Within DD-PBE0 on HSE06 geometries, a defect pair of Ti at the Zr position and Hf at the Zr position in monoclinic zirconium dioxide (charge -2, spin 1, about C1 symmetry, nucleus: O with 2 Zr at 2.11 to 2.20 Å, 1 Hf at 2.12 Å and 1 Ti at 2.31 Å, 2.31 Å from the atom with the most spin) is found to have an isotropic hyperfine interaction with the oxygen-17 nucleus of 1.55 MHz, a ¹⁷O anisotropic hfi parameter (A∥ − a)/2 of 0.43 MHz, a ¹⁷O quadrupolar coupling constant C_Q of -0.67 MHz and a net spin within the atom's Voronoi cell of 0.025 electrons.